crystal	case	method	change of ⁸⁹Y's mean shielding with volume [ppm per %]	largest span of ⁸⁹Y's shielding [ppm]
orthorhombic LaYO$_3$	element: Y	r2SCAN-L	6.39	118